DFT results

When rhombohedral Ni₃C is calculated with HSEsol, the near-Fermi-level density of states (DOS, window half-width ≈ 0.2 eV) is 0.361 states/eV per atom. We ran HISS on RuGe (#191) (in the FeGe lattice) and found that its near-Fermi-level density of states (DOS, window half-width ≈ 0.2 eV) is 0.279 states/eV per atom, its spin polarisation in the vicinity of the Fermi level is -31.80 % and its maximum site-projected spin moment is 1.153 μ_B. When ZrTi₂CuN (#123) is calculated with HSEsol+SOC, the near-Fermi-level density of states (DOS, window half-width ≈ 0.2 eV) is 0.409 states/eV per atom. When Pt₃Cd₂ (#164) is calculated with LDA, the near-Fermi-level density of states (DOS, window half-width ≈ 0.2 eV) is 0.575 states/eV per atom.